We ran SevenNet-l3i5 (machine-learned potential) on Co2 Fe2 Ni2 Pd1 (space group Pm, #6) and found that its formation energy is 0.1 eV per atom. When In2 Mg1 Po4 (space group I-42m, #121) is calculated with PET-MAD-S 1.6 (machine-learned potential), the formation energy is -0.4 eV per atom. We ran MACE-MPA-0 (machine-learned potential) on Ag8In3 (space group C2/m) and found that its formation energy is -0.1 eV per atom. When Hf1 S8 Ti7 (space group P-6m2, #187) is calculated with PET-OMAD-S (machine-learned potential), the formation energy is -1.6 eV per atom. When Cl5 Cs4 I7 Pb4 (space group Pm, #6) is calculated with DFT (r2SCAN), the formation energy is -1.5 eV per atom. When C1 Ga13 N1 (space group R3m, #160) is calculated with PET-OMat-S (machine-learned potential), the formation energy is 0.1 eV per atom. We ran WC on Ba2 S6 Si1 Sn1 (space group C2, #5) (remark: doubtful: it includes the strain energy of another functional's geometry) and found that its formation energy is -1.2 eV per atom. When Lu3Ni2PdPb3 (space group P-62m) is calculated with DFT (LDA) (remark: doubtful: it includes the strain energy of another functional's geometry), the formation energy is -0.5 eV per atom. We ran PET-OMat-S (machine-learned potential) on La6Ru6Zn2Cd (space group Immm) and found that its formation energy is -0.2 eV per atom. We ran r²SCAN+SOC on Zr4AuAs (space group P4/mcc) (remark: doubtful: it includes the strain energy of another functional's geometry) and found that its formation energy is -0.7 eV per atom. When Ge3 Ir4 Si1 Ti4 (space group Pm, #6) is calculated with DFT-PBEsol, the formation energy is -0.8 eV per atom. When Cd2 Ge1 P4 Sn1 (space group I-4, #82) is calculated with DFT-PBEsol, the formation energy is -0.1 eV per atom. When Be2 Zr1 (space group P6/mmm, #191) is calculated with r²SCAN+D3(BJ), the formation energy is -0.2 eV per atom. When Cr3Pt3Au2 (space group Cmmm) is calculated with PET-OMat-S (machine-learned potential) (remark: not the ground state), the formation energy is 0.0 eV per atom. We ran PET-OMat-S (machine-learned potential) on Pd1 Sb1 Sr1 (space group P-6m2, #187) and found that its formation energy is -0.9 eV per atom. When Hf2Co6B (space group Fm-3m) is calculated with N12 (remark: doubtful: it includes the strain energy of another functional's geometry), the formation energy is -0.5 eV per atom.